We ran TM on a (0 1 0)-oriented surface of Pt-Cu compound Pt2Cu (space group Cmcm, #63) (11.5 Å film) and found that its density of states within about 0.2 eV of the Fermi level is 1.421 states/eV per atom.